Relaxed structures from a DFT study of interstitial K in Al7BN8 (Cm)

They can include metastable forms and reference structures, such as a clean host or a free molecule. Learned potentials proposed many of the starting structures, and made any amorphous part.

A periodic cell (Al105B15KN120, charge +1), relaxed in r2SCAN with forces of up to 0.12 eV/Å left:
241
Lattice="9.7746 -9.1373 5.2844 -9.7746 -9.1373 -5.2844 4.8652 -9.1373 -10.5552" pbc="T T T"
Al -0.012 -19.78 -13.113
N -1.964 -19.696 -13.096
N -1.853 -16.869 -13.062
Al -4.837 -16.69 -13.144
Al 0.067 -16.749 -13.128
Al 0.056 -13.685 -13.131
N 0.756 -21.321 -12.29
N 0.621 -18.276 -12.268
N -4.24 -15.206 -12.275
Al -2.399 -15.209 -12.263
N 0.812 -15.216 -12.285
B -2.428 -18.147 -12.215
N 2.943 -21.321 -10.668
N -1.889 -18.24 -10.68
N 2.99 -15.229 -10.699
N -1.927 -12.183 -10.651
Al 4.853 -21.321 -10.551
Al -4.922 -15.235 -10.565
N 3.166 -12.183 -10.574
N 3.105 -24.373 -10.52
Al 0.099 -21.321 -10.529
N 3.105 -18.268 -10.52
Al 0 -18.249 -10.541
N -1.757 -15.223 -10.546
Al 0.119 -15.215 -10.532
Al -0.024 -12.183 -10.529
Al -2.48 -13.758 -9.679
N -4.339 -13.732 -9.669
Al 2.511 -13.681 -9.724
N 5.601 -13.739 -9.739
Al 2.512 -10.685 -9.725
N 5.602 -10.626 -9.739
N 5.473 -25.924 -9.627
Al 2.466 -22.879 -9.639
N 5.471 -22.818 -9.631
N 0.578 -19.768 -9.632
Al 2.466 -19.762 -9.639
N 5.471 -19.823 -9.631
N 0.617 -16.753 -9.626
Al 2.492 -16.767 -9.647
N -4.288 -16.716 -9.633
Al -2.4 -16.702 -9.631
N 5.473 -16.716 -9.627
N 0.629 -13.673 -9.596
N 0.63 -10.693 -9.596
Al 5.303 -13.9 -7.962
N 3.379 -13.568 -7.977
N 3.379 -10.799 -7.977
Al 5.302 -10.467 -7.962
Al 4.935 -22.844 -7.856
Al 4.935 -19.797 -7.857
Al 4.938 -16.814 -7.859
N -2.031 -13.986 -7.859
Al -0.179 -13.774 -7.905
Al -4.794 -13.69 -7.863
Al -4.794 -10.675 -7.862
Al -0.179 -10.593 -7.905
N -2.03 -10.381 -7.859
N 3.018 -22.977 -7.797
N 7.912 -22.706 -7.787
N 7.912 -19.935 -7.787
Al 0.066 -19.801 -7.844
Al 9.83 -19.819 -7.846
N 3.018 -19.664 -7.797
N 3.037 -16.845 -7.8
Al 9.842 -16.754 -7.844
N -1.844 -16.658 -7.802
Al 0.077 -16.714 -7.85
N 7.921 -16.635 -7.777
N 7.81 -13.806 -7.813
Al 9.761 -13.723 -7.829
N -6.724 -10.788 -7.824
N 3.038 -7.521 -7.8
B 3.895 -12.184 -7.698
B -7.286 -12.183 -7.056
N 0.649 -21.32 -7
Al 2.48 -21.32 -6.987
N 5.69 -21.32 -7.015
B 7.324 -21.321 -6.996
N 10.423 -21.32 -6.962
N 0.818 -18.252 -7.016
B 2.43 -18.273 -6.981
N 5.534 -18.297 -6.99
Al 7.376 -18.295 -6.978
N 10.587 -18.287 -7.001
N -4.124 -15.264 -7.011
N 5.745 -15.342 -6.959
B -2.513 -15.243 -7.05
Al 2.547 -15.209 -6.991
N 10.395 -15.228 -6.983
N 0.692 -15.143 -7.016
N -4.173 -12.183 -7.027
Al -2.263 -12.183 -6.98
N -0.286 -12.183 -7.019
N 5.3 -12.183 -7.048
Al 7.358 -12.183 -6.975
N 0.692 -9.224 -7.016
Al 2.547 -9.158 -6.991
N -4.123 -9.102 -7.011
B -2.513 -9.123 -7.049
N 5.745 -9.024 -6.959
B 7.346 -15.358 -6.929
K 1.922 -12.183 -6.491
N -6.725 -12.183 -5.473
N 2.959 -18.251 -5.413
N 12.765 -18.274 -5.414
N 7.886 -15.264 -5.395
N -1.936 -15.217 -5.392
N -1.935 -9.149 -5.391
N 2.959 -6.114 -5.412
N 3.106 -21.32 -5.269
Al 4.97 -21.32 -5.269
Al 0.118 -18.259 -5.259
Al 4.853 -18.268 -5.28
N 8.018 -18.281 -5.261
Al 9.775 -15.255 -5.256
Al -0.032 -15.188 -5.289
Al -4.816 -12.183 -5.315
N 7.97 -12.184 -5.259
Al -0.031 -9.177 -5.289
N -6.64 -9.1 -5.288
Al -4.782 -9.095 -5.265
Al 0.118 -6.107 -5.258
Al 9.894 -18.289 -5.247
N 3.121 -15.16 -5.246
Al 5.007 -15.235 -5.223
N 3.121 -9.206 -5.246
Al 5.007 -9.132 -5.223
N -2.058 -12.184 -5.105
Al -0.248 -12.183 -5.134
Al 4.913 -12.184 -5.044
N 3.217 -12.183 -4.518
Al -7.17 -10.642 -4.464
N 0.612 -19.812 -4.381
Al 2.494 -19.824 -4.374
N 5.436 -19.771 -4.384
Al 7.295 -19.746 -4.395
Al -2.396 -16.783 -4.373
N 0.599 -16.691 -4.38
Al 2.478 -16.699 -4.376
Al 12.267 -16.737 -4.362
N 0.571 -13.685 -4.359
N 0.571 -10.681 -4.36
Al -7.283 -7.653 -4.354
N 0.599 -7.674 -4.38
Al 2.478 -7.667 -4.376
Al -2.395 -7.583 -4.373
N 0.613 -4.553 -4.38
Al 2.494 -4.541 -4.374
N 5.487 -16.787 -4.348
Al 7.375 -16.802 -4.346
N 10.392 -16.751 -4.341
N -4.384 -13.721 -4.334
Al -2.516 -13.726 -4.303
N 5.578 -13.739 -4.33
Al 7.423 -13.709 -4.341
N 10.352 -13.735 -4.348
Al 7.423 -10.659 -4.341
N -4.384 -10.645 -4.334
Al -2.515 -10.64 -4.303
N 5.578 -10.628 -4.331
N -4.274 -7.574 -4.345
Al 2.473 -13.778 -4.144
Al 2.473 -10.588 -4.143
Al 9.853 -16.79 -2.564
Al 0.065 -16.748 -2.595
Al 4.927 -16.725 -2.572
Al 0.034 -13.695 -2.56
Al 4.941 -13.723 -2.561
Al 9.841 -13.703 -2.56
Al 0.034 -10.671 -2.56
Al 4.941 -10.642 -2.561
Al 0.066 -7.618 -2.595
Al 4.927 -7.641 -2.572
Al 0.079 -4.584 -2.607
N -1.855 -16.875 -2.524
N 7.931 -16.845 -2.517
N 3.023 -16.628 -2.535
N -1.881 -13.585 -2.49
N 7.935 -13.578 -2.501
N -1.881 -10.782 -2.49
N 7.935 -10.787 -2.501
N 3.022 -7.738 -2.535
N -1.854 -7.492 -2.524
N -1.843 -4.696 -2.536
N 3.05 -4.44 -2.539
N 3.019 -13.935 -2.365
N 3.019 -10.431 -2.365
N 0.664 -18.265 -1.757
N 0.664 -6.101 -1.757
N 0.841 -3.045 -1.786
Al 2.506 -18.273 -1.733
N 10.592 -15.251 -1.731
Al -2.398 -15.236 -1.69
N 0.794 -15.231 -1.721
B 2.454 -15.227 -1.658
N 5.54 -15.23 -1.697
Al 7.38 -15.222 -1.693
B 12.205 -15.23 -1.697
B -2.455 -12.183 -1.708
N 0.651 -12.183 -1.714
Al 2.503 -12.183 -1.692
N 5.695 -12.183 -1.736
B 7.343 -12.183 -1.713
Al -2.398 -9.13 -1.69
N 0.794 -9.135 -1.721
B 2.454 -9.139 -1.658
N 5.54 -9.136 -1.697
Al 7.379 -9.143 -1.693
B -2.421 -6.092 -1.74
Al 2.506 -6.093 -1.733
Al -2.373 -3.045 -1.734
N 2.97 -15.248 -0.061
N 7.864 -12.183 -0.119
N 2.97 -9.119 -0.06
Al 0.028 -18.266 -0.045
Al 0.119 -15.229 0.029
Al 4.873 -15.223 0.018
N 8.021 -15.23 0.03
N 3.129 -12.184 0.041
Al 5.007 -12.183 0.027
Al 9.766 -12.183 0.001
Al 0.118 -9.136 0.029
Al 4.873 -9.144 0.018
N 8.021 -9.135 0.03
Al 0.028 -6.099 -0.045
N 3.134 -6.128 -0.004
Al 4.992 -6.133 0.019
Al 0.196 -3.045 -0.036
Al 2.605 -4.586 0.82
Al 2.491 -13.673 0.925
N 5.498 -13.725 0.932
Al 7.379 -13.738 0.908
Al 2.49 -10.695 0.925
N 5.498 -10.641 0.932
Al 7.379 -10.627 0.908
N 5.5 -7.655 0.939
Al 2.491 -7.576 0.93
Al 9.853 -10.645 2.677
N 7.932 -10.532 2.749
B 7.354 -9.137 3.545

A periodic cell (Al105B15KN120, charge -1), relaxed in r2SCAN:
241
Lattice="9.7746 -9.1373 5.2844 -9.7746 -9.1373 -5.2844 4.8652 -9.1373 -10.5552" pbc="T T T"
Al -4.89 -18.274 -15.824
Al 0.057 -22.841 -13.121
Al 0.065 -19.788 -13.125
N -1.855 -19.683 -13.067
N -1.857 -16.997 -13.078
Al -4.894 -16.785 -13.148
Al 0.082 -16.77 -13.134
Al 0.15 -13.73 -13.024
N 0.819 -21.313 -12.279
B -2.436 -18.313 -12.302
N 0.659 -18.281 -12.271
Al -2.524 -15.464 -12.316
N -4.323 -15.264 -12.278
N 0.934 -15.302 -12.31
B -1.378 -13.722 -11.421
N -1.921 -18.248 -10.677
N 3.028 -15.234 -10.672
N 2.973 -21.312 -10.636
Al -0.023 -18.234 -10.562
Al -4.964 -15.238 -10.553
N -1.832 -15.125 -10.588
Al 0.163 -15.09 -10.601
Al 0.071 -12.314 -10.579
N 3.127 -24.374 -10.532
Al 0.094 -21.31 -10.533
Al 4.888 -21.308 -10.498
N 3.121 -18.252 -10.536
N 3.133 -12.178 -10.547
N -1.812 -12.423 -10.395
Al 2.429 -22.895 -9.664
N 0.559 -19.747 -9.655
Al 2.422 -19.73 -9.671
N -4.273 -16.713 -9.652
N 0.569 -16.711 -9.667
Al 2.465 -16.75 -9.654
N 0.607 -10.724 -9.654
N 5.499 -25.912 -9.618
N 5.507 -22.823 -9.582
N 5.52 -19.788 -9.601
Al -2.397 -16.704 -9.649
N 5.527 -16.733 -9.618
N -4.375 -13.739 -9.612
Al 2.573 -13.682 -9.615
N 5.489 -13.723 -9.619
Al 2.483 -10.699 -9.648
N 5.496 -10.637 -9.621
N 0.747 -13.705 -9.53
Al -2.538 -13.794 -9.426
N 8.272 -19.017 -8.292
Al 4.756 -22.93 -7.873
Al 4.728 -19.682 -7.897
Al 0.059 -16.696 -7.873
Al 4.944 -16.734 -7.852
Al -4.813 -10.68 -7.875
Al 0.071 -10.68 -7.874
N 2.886 -23.108 -7.838
N 8.039 -23.124 -7.763
Al 0.104 -19.806 -7.845
N 2.879 -19.529 -7.843
N 3.021 -16.83 -7.808
Al 9.804 -16.734 -7.848
N -1.855 -16.595 -7.817
N 7.917 -13.758 -7.782
Al -4.881 -13.695 -7.818
Al 0.094 -13.719 -7.827
Al 4.962 -13.679 -7.83
N 3.067 -13.566 -7.76
N -6.729 -10.775 -7.789
N 3.028 -10.802 -7.798
Al 4.938 -10.68 -7.848
N -1.852 -10.556 -7.797
N 2.983 -7.541 -7.813
N 7.899 -16.399 -7.749
N -1.852 -13.874 -7.701
K 7.149 -20.899 -7.305
N 10.413 -21.178 -7.071
B 2.385 -18.239 -7.053
N 0.737 -21.316 -7.009
Al 2.672 -21.322 -6.971
N 4.779 -21.312 -7.048
N 5.549 -18.278 -7.009
N 0.779 -18.221 -7.017
N 10.683 -18.192 -6.985
Al 7.401 -18.043 -7.038
N -4.075 -15.22 -7.001
N 0.66 -15.223 -6.953
Al 2.503 -15.207 -6.957
N 5.687 -15.201 -6.994
B 7.339 -15.162 -6.998
N 10.425 -15.215 -6.985
B -7.325 -12.183 -6.989
N -4.233 -12.187 -6.99
N 0.822 -12.186 -6.986
B 2.462 -12.193 -6.984
N 5.538 -12.168 -6.97
Al 7.371 -12.159 -6.956
N -4.065 -9.153 -7.023
B -2.436 -9.153 -7.003
N 0.637 -9.167 -6.996
Al 2.474 -9.171 -6.979
N 5.688 -9.15 -7.013
B -2.429 -15.217 -6.949
Al -2.389 -12.185 -6.949
N 2.975 -18.272 -5.382
N 12.775 -18.272 -5.374
N -1.905 -15.232 -5.362
N 7.848 -15.222 -5.36
N -6.786 -12.18 -5.393
N 2.985 -12.184 -5.38
N -1.912 -9.151 -5.398
N 2.93 -6.092 -5.394
Al 4.879 -18.297 -5.282
N 8.005 -18.343 -5.298
Al 9.902 -18.316 -5.275
Al 0.131 -18.235 -5.256
Al 9.74 -15.237 -5.276
Al -4.889 -12.181 -5.267
Al 4.885 -12.18 -5.253
N -6.621 -9.151 -5.253
Al -0.013 -9.156 -5.277
Al -4.746 -9.147 -5.26
N 3.133 -9.146 -5.258
Al 0.102 -6.111 -5.257
Al 4.799 -21.337 -5.214
Al 0.001 -15.224 -5.244
N 3.145 -15.22 -5.229
Al 5.022 -15.225 -5.237
N -1.745 -12.185 -5.232
Al 0.136 -12.184 -5.235
N 8.001 -12.171 -5.236
Al 5.012 -9.142 -5.249
N 2.957 -21.324 -5.126
Al 7.4 -19.854 -4.356
N 0.569 -19.792 -4.351
N 5.505 -19.824 -4.386
N 5.501 -16.797 -4.358
Al 7.384 -16.821 -4.368
Al 2.514 -16.718 -4.353
N 10.353 -16.749 -4.363
Al 12.237 -16.733 -4.37
N 10.341 -13.73 -4.37
Al -7.266 -10.636 -4.358
Al 2.502 -10.636 -4.353
Al -7.259 -7.667 -4.376
N 0.604 -7.657 -4.371
N -4.268 -7.603 -4.359
Al -2.385 -7.592 -4.364
Al 2.476 -7.646 -4.393
Al 2.434 -19.795 -4.329
Al -2.392 -16.784 -4.344
N 0.637 -16.711 -4.333
N -4.265 -13.673 -4.346
Al -2.384 -13.673 -4.339
N 0.622 -13.724 -4.323
Al 2.506 -13.733 -4.334
N 5.501 -13.677 -4.333
Al 7.386 -13.669 -4.337
N -4.265 -10.69 -4.349
Al -2.384 -10.695 -4.347
N 5.509 -10.678 -4.342
Al 7.391 -10.677 -4.339
N 0.618 -10.639 -4.34
N 0.561 -4.572 -4.341
Al 2.42 -4.569 -4.319
Al 9.822 -16.796 -2.581
Al 0.103 -16.749 -2.562
Al 4.972 -16.743 -2.572
Al 4.974 -13.714 -2.554
Al 9.873 -13.682 -2.566
Al 0.091 -10.672 -2.559
Al 4.976 -10.647 -2.561
N 3.041 -7.705 -2.578
Al 0.093 -7.607 -2.59
Al 4.958 -7.615 -2.584
Al 0.062 -4.577 -2.56
N -1.801 -16.85 -2.515
N 7.912 -16.905 -2.522
N 3.057 -16.623 -2.504
N 3.055 -13.824 -2.482
Al 0.092 -13.682 -2.543
N -1.828 -13.568 -2.497
N 7.942 -13.577 -2.505
N -1.829 -10.79 -2.505
N 7.946 -10.78 -2.504
N 3.056 -10.552 -2.525
N -1.798 -7.509 -2.537
N -1.837 -4.675 -2.512
N 3.007 -4.442 -2.482
B 12.141 -15.248 -1.766
B 2.48 -9.088 -1.761
N 0.683 -18.264 -1.697
Al 2.52 -18.272 -1.692
N 10.532 -15.266 -1.733
Al -2.376 -15.225 -1.701
N 0.847 -15.219 -1.708
B 2.478 -15.225 -1.695
N 5.558 -15.234 -1.703
Al 7.4 -15.233 -1.703
B -2.417 -12.178 -1.705
N 0.682 -12.174 -1.666
Al 2.529 -12.181 -1.65
N 5.721 -12.187 -1.717
B 7.369 -12.188 -1.7
Al -2.364 -9.13 -1.71
N 0.827 -9.129 -1.747
N 5.562 -9.116 -1.73
Al 7.4 -9.124 -1.705
B -2.379 -6.126 -1.72
N 0.668 -6.095 -1.712
Al 2.502 -6.099 -1.688
Al -2.38 -2.997 -1.727
N 0.829 -3.035 -1.731
N 3.004 -9.05 -0.302
N 3.009 -15.241 -0.108
N 7.928 -12.197 -0.136
Al 0.141 -15.225 0.041
Al 4.918 -15.219 0.028
N 8.009 -15.243 0.029
Al 9.833 -12.188 -0.014
Al 0.136 -9.116 0.017
Al 4.9 -9.13 0.002
N 8.046 -9.094 0.012
Al 0.042 -6.102 0.015
N 3.144 -6.08 0.036
Al 5.018 -6.084 0.042
Al 0.141 -3.041 0.022
N 3.151 -12.163 0.124
Al 5.061 -12.181 0.063
N 5.645 -10.62 0.824
Al 2.551 -10.5 0.769
Al 7.413 -13.731 0.92
Al 7.485 -10.627 0.874
Al 2.554 -7.596 0.937
N 5.5 -7.628 0.934
Al 2.507 -4.591 0.932
Al 2.537 -13.732 0.964
N 5.532 -13.73 0.962
Al 5.11 -10.477 2.582
Al 9.853 -10.631 2.718
N 7.965 -10.502 2.752
B 7.386 -9.086 3.584

A periodic cell (Al105B15KN120, charge -2, atomic moments summing to 0.5 μB), relaxed in r2SCAN with forces of up to 0.12 eV/Å left:
241
Lattice="9.7746 -9.1373 5.2844 -9.7746 -9.1373 -5.2844 4.8652 -9.1373 -10.5552" pbc="T T T"
Al 0.06 -19.788 -13.128
N -1.858 -19.703 -13.109
N -1.857 -16.864 -13.082
Al 0.058 -16.758 -13.122
Al -4.821 -16.73 -13.095
Al 0.058 -13.7 -13.121
Al 0.034 -22.825 -13.046
B -2.423 -18.334 -12.303
N 0.654 -18.275 -12.274
N 0.823 -15.229 -12.292
N 0.791 -21.297 -12.23
N -4.248 -15.229 -12.195
Al -2.403 -15.229 -12.23
N -1.893 -18.355 -10.821
N -1.893 -12.103 -10.821
N 3.037 -15.229 -10.7
N 2.957 -21.303 -10.608
Al -0.006 -18.267 -10.55
Al -0.006 -12.191 -10.55
N 3.11 -24.366 -10.501
Al 0.102 -21.311 -10.49
Al 4.855 -21.325 -10.52
N 3.124 -18.287 -10.522
N -1.751 -15.229 -10.485
Al 0.145 -15.229 -10.532
N 3.124 -12.171 -10.522
Al 4.855 -9.133 -10.52
Al -4.887 -15.228 -10.409
Al -2.357 -16.869 -9.762
Al -2.357 -13.589 -9.761
N -4.216 -16.848 -9.701
N 0.7 -16.767 -9.694
Al 2.544 -16.765 -9.664
N 0.699 -13.691 -9.694
Al 2.543 -13.692 -9.663
N -4.216 -13.609 -9.701
N 5.475 -25.906 -9.602
Al 2.482 -22.873 -9.608
N 5.476 -22.826 -9.602
N 0.582 -19.759 -9.601
N 5.489 -19.825 -9.628
Al 2.466 -19.749 -9.611
N 5.463 -16.738 -9.624
N 5.463 -13.719 -9.624
N 0.581 -10.699 -9.601
Al 2.466 -10.708 -9.612
N 5.488 -10.633 -9.628
N -1.592 -17.343 -8.184
N -1.594 -13.116 -8.182
Al -5.028 -13.406 -8.022
Al 4.948 -19.77 -7.864
Al 0.141 -16.86 -7.928
Al 0.14 -13.6 -7.928
Al 4.947 -10.688 -7.864
Al -4.834 -10.586 -7.852
N 3.03 -22.97 -7.765
Al 4.953 -22.865 -7.811
N 7.917 -22.732 -7.797
N 7.917 -19.893 -7.825
Al 0.028 -19.796 -7.831
Al 9.834 -19.808 -7.844
N 3.041 -19.665 -7.785
N 3.013 -16.857 -7.788
Al 4.927 -16.752 -7.844
Al 9.808 -16.77 -7.761
N 7.895 -16.619 -7.771
N 7.896 -13.839 -7.771
Al 4.926 -13.705 -7.844
N 3.013 -13.601 -7.787
N 3.041 -10.793 -7.785
N -6.756 -10.71 -7.809
Al 0.028 -10.663 -7.831
N -1.879 -10.359 -7.753
N 3.03 -7.488 -7.765
K -2.345 -15.231 -7.168
N 0.649 -21.316 -6.98
Al 2.489 -21.309 -6.977
N 5.696 -21.289 -7.047
B 7.352 -21.262 -7.018
N 10.428 -21.321 -6.99
N 0.878 -18.31 -6.973
B 2.455 -18.302 -6.961
N 5.531 -18.263 -6.987
Al 7.372 -18.273 -6.966
N 0.505 -15.23 -6.999
Al 2.409 -15.229 -6.974
N 5.688 -15.229 -7
B 7.321 -15.229 -6.98
N 10.411 -15.229 -6.951
B 2.454 -12.156 -6.961
N 5.531 -12.195 -6.987
Al 7.372 -12.186 -6.966
B -7.402 -12.123 -7.05
N -4.243 -12.106 -6.999
N 0.877 -12.149 -6.973
Al -2.39 -12.016 -7.008
N 5.696 -9.169 -7.047
N -4.088 -9.084 -6.996
B -2.43 -9.084 -7.007
N 0.649 -9.143 -6.98
Al 2.489 -9.149 -6.978
N 10.565 -18.298 -6.946
B -4.75 -15.228 -6.891
N 3.005 -18.273 -5.382
N 7.856 -15.229 -5.377
N -6.808 -12.171 -5.386
N 3.005 -12.184 -5.382
N -1.919 -9.12 -5.366
N 2.965 -6.091 -5.361
N 3.13 -21.293 -5.258
Al 5.014 -21.256 -5.308
Al 4.891 -18.261 -5.266
N 12.731 -18.292 -5.324
N 3.099 -15.229 -5.258
Al 4.982 -15.228 -5.253
Al -4.909 -12.194 -5.275
N -1.775 -12.189 -5.255
Al 4.89 -12.195 -5.266
N 3.13 -9.163 -5.258
Al 5.014 -9.2 -5.308
Al -0.03 -9.148 -5.269
Al 0.113 -18.265 -5.248
N 8.002 -18.261 -5.234
Al 9.876 -18.285 -5.205
Al -0.01 -15.228 -5.158
Al 9.756 -15.229 -5.232
Al 0.113 -12.193 -5.247
N 8.002 -12.197 -5.234
N -6.642 -9.123 -5.246
Al -4.763 -9.126 -5.239
Al 0.098 -6.091 -5.246
N -1.782 -15.229 -4.755
Al 2.479 -19.807 -4.359
N -4.279 -10.684 -4.356
Al -2.403 -10.685 -4.353
Al -7.273 -10.631 -4.376
Al 2.479 -10.65 -4.359
Al 2.437 -7.681 -4.384
Al -7.282 -7.638 -4.351
N 0.574 -7.645 -4.367
N 0.575 -4.537 -4.367
Al 2.438 -4.501 -4.384
N 0.596 -19.817 -4.345
Al 7.4 -19.77 -4.338
N 5.508 -19.749 -4.343
N 0.65 -16.763 -4.322
N 5.482 -16.761 -4.339
Al 7.367 -16.772 -4.34
Al 2.504 -16.729 -4.349
N 10.372 -16.73 -4.319
Al 12.256 -16.721 -4.323
N 0.65 -13.695 -4.322
Al 2.504 -13.728 -4.349
N 5.482 -13.696 -4.339
Al 7.367 -13.686 -4.341
N 10.373 -13.728 -4.32
N 5.509 -10.708 -4.343
Al 7.4 -10.687 -4.338
N 0.596 -10.641 -4.345
N -4.271 -7.583 -4.341
Al -2.391 -7.579 -4.337
Al -2.399 -16.829 -4.219
N -4.288 -13.623 -4.244
Al -2.399 -13.628 -4.219
N 4.446 -6.091 -2.814
Al 4.746 -7.913 -2.738
Al 0.053 -16.765 -2.558
Al 4.94 -16.717 -2.559
Al 0.053 -13.693 -2.557
Al 4.94 -13.74 -2.559
Al 0.041 -10.701 -2.567
Al 4.941 -10.735 -2.568
Al 0.102 -7.609 -2.568
Al 0.102 -4.573 -2.569
N 7.921 -16.832 -2.5
Al 9.835 -16.76 -2.544
N 3.032 -16.605 -2.503
N 3.032 -13.853 -2.503
Al 9.835 -13.698 -2.545
N 7.921 -13.626 -2.501
N 7.896 -10.962 -2.469
N -1.861 -10.782 -2.507
N 3.019 -10.61 -2.524
N 2.87 -7.965 -2.541
N -1.823 -7.483 -2.505
N -1.823 -4.7 -2.505
N 2.87 -4.218 -2.541
N -1.862 -16.958 -2.396
N -1.861 -13.499 -2.396
B 2.373 -9.197 -1.765
Al 2.623 -6.091 -1.766
N 0.647 -18.263 -1.682
Al 2.484 -18.239 -1.683
Al -2.381 -15.229 -1.685
N 0.802 -15.229 -1.718
B 2.449 -15.229 -1.711
N 5.535 -15.229 -1.685
Al 7.37 -15.229 -1.672
N 10.589 -15.229 -1.706
B 12.226 -15.229 -1.671
B -2.427 -12.188 -1.656
N 0.648 -12.194 -1.682
Al 2.485 -12.219 -1.684
N 5.687 -12.236 -1.712
B 7.345 -12.236 -1.722
Al 7.384 -9.305 -1.724
N 0.76 -9.187 -1.722
N 5.532 -9.214 -1.715
Al -2.374 -9.132 -1.694
B -2.395 -6.091 -1.715
N 0.737 -6.091 -1.739
Al -2.374 -3.051 -1.694
N 0.76 -2.996 -1.723
N 2.974 -15.229 -0.111
N 7.856 -12.2 -0.082
N 2.966 -9.15 -0.101
Al 0.122 -15.229 0.047
Al 4.876 -15.229 0.029
N 8.005 -15.229 0.049
N 3.132 -12.198 0.039
Al 5.011 -12.194 0.045
Al 9.745 -12.172 0.016
Al 0.123 -9.156 0.031
Al 4.865 -9.126 0.009
N 8 -9.131 0.029
Al 0.063 -6.091 -0.024
Al 0.123 -3.027 0.03
N 3.073 -6.091 0.072
Al 4.951 -6.091 0.327
Al 2.493 -13.683 0.933
N 5.503 -13.737 0.944
Al 7.384 -13.741 0.947
Al 2.502 -10.69 0.908
N 5.495 -10.636 0.928
Al 7.371 -10.635 0.931
Al 2.474 -7.607 0.928
Al 2.474 -4.576 0.928
N 5.486 -7.697 1.04
Al 9.815 -10.619 2.717
N 7.913 -10.538 2.778
B 7.347 -9.132 3.628

A periodic cell (Al42B6KN48, charge +1), relaxed in r2SCAN with forces of up to 0.19 eV/Å left:
97
Lattice="9.7657 0 0.0055 4.8829 -9.1373 0.0027 -0.0177 0 -10.5579" pbc="T T T"
Al 4.874 -3.062 -10.551
N 8.014 -9.13 -10.542
Al 5 -6.118 -10.529
N 12.898 -6.131 -10.54
Al 5 -0.006 -10.531
Al 12.216 -4.624 -9.776
Al 2.451 -1.501 -9.781
Al 7.363 -4.568 -9.689
N 10.38 -4.617 -9.747
Al 7.362 -1.557 -9.69
N 10.382 -1.507 -9.748
N 5.468 -7.661 -9.607
Al 7.346 -7.679 -9.62
N 10.351 -7.601 -9.603
Al 12.229 -7.581 -9.617
N 5.458 -4.559 -9.592
N 5.458 -1.564 -9.591
N 8.231 -4.455 -7.959
N 8.231 -1.668 -7.962
N 2.697 -4.81 -7.861
Al 10.252 -4.764 -7.922
Al 4.643 -4.642 -7.916
Al 4.642 -1.483 -7.915
Al 10.249 -1.36 -7.923
N 2.698 -1.31 -7.862
N 7.9 -7.726 -7.771
Al 9.811 -7.72 -7.84
Al 4.93 -7.539 -7.844
N 12.785 -7.536 -7.767
B 8.756 -3.061 -7.68
N 5.546 -5.98 -7.032
Al 7.425 -6.037 -7.011
Al 2.669 -3.061 -6.97
N 4.564 -3.063 -7.021
N 10.123 -3.061 -7.029
N 5.543 -0.144 -7.032
Al 7.422 -0.086 -7.009
N 5.669 -8.989 -6.929
B 7.258 -9.022 -6.949
N 10.556 -6.274 -6.927
B 12.144 -6.243 -6.945
K 6.771 -3.058 -6.485
N 7.856 -9.13 -5.414
N 12.742 -6.133 -5.411
Al 4.876 -6.069 -5.287
Al 4.873 -0.055 -5.287
Al 4.927 -9.106 -5.216
Al 9.811 -6.157 -5.213
N 7.939 -6.054 -5.247
N 7.937 -0.072 -5.246
N 2.775 -3.064 -5.13
Al 4.616 -3.063 -5.125
Al 9.798 -3.062 -5.051
N 8.083 -3.061 -4.509
N 10.343 -7.703 -4.352
Al 12.223 -7.676 -4.364
N 5.46 -7.559 -4.354
Al 7.341 -7.586 -4.367
N 5.427 -4.558 -4.356
N 5.423 -1.566 -4.356
N 10.353 -4.672 -4.316
Al 12.172 -4.641 -4.302
Al 2.406 -1.486 -4.308
N 10.353 -1.452 -4.314
Al 7.344 -4.656 -4.15
Al 7.341 -1.467 -4.148
Al 4.925 -7.623 -2.574
Al 9.808 -7.639 -2.572
Al 9.779 -4.628 -2.558
Al 9.779 -1.497 -2.556
N 12.779 -7.741 -2.528
N 7.897 -7.523 -2.532
Al 4.919 -4.576 -2.55
N 3.012 -4.469 -2.499
N 3.009 -1.659 -2.499
Al 4.915 -1.548 -2.55
N 7.874 -4.828 -2.367
N 7.875 -1.296 -2.366
B 2.427 -3.064 -1.759
N 10.552 -3.062 -1.773
N 5.522 -9.124 -1.709
Al 7.359 -9.134 -1.701
N 5.677 -6.11 -1.717
B 7.315 -6.12 -1.668
N 10.404 -6.137 -1.707
Al 12.241 -6.13 -1.698
N 5.533 -3.061 -1.712
Al 7.376 -3.063 -1.739
N 5.677 -0.014 -1.718
B 7.316 -0.003 -1.667
N 12.714 -9.113 -0.071
N 7.831 -6.148 -0.076
N 2.998 -3.063 -0.146
Al 14.61 -9.126 -0.006
Al 9.727 -6.137 -0.008
N 7.986 -3.062 0.001
Al 9.864 -3.062 -0.026
